[r²SCAN+rVV10] vacancy-compensated In-doped Pca2₁ HfO2, In on 6.25% of cation sites and vacancies on 1.56% of O sites, in-plane lattice fixed to the polar phase's (111) plane at 0% biaxial strain, most stable orientation of this phase, one Hf30In2O63 special quasirandom structure: effective CN of In = 6.1, mean In bond length = 2.180 Å, effective CN of Hf = 6.7, mean Hf bond length = 2.129 Å, effective CN of O = 3.4, mean O bond length = 2.131 Å
[r²SCAN+rVV10//rev-vdW-DF2] H2/IrSi(011) (b < a < c setting, Si-terminated) with 8.9 Cl/nm² preadsorbed, periodic surface cell of 1.57 square nanometres (remark: the same calculation in rev-vdW-DF2 missed its lab check on clean surfaces; it binds differently on the clean surface): change in adsorption energy relative to the clean surface (positive = weaker binding) = -0.19 eV